First-principles data

Q: What does HSEsol give for a (11-20) film of Ga2PSb (about 8 Å thick, with As for the outermost Sb)?
A: The E_vac − E_VBM is 5.58 eV.

Q: What does DFT-LDA give for Nb2W2S3Se4Te in Cm?
A: The heat of formation is -0.82 eV/atom.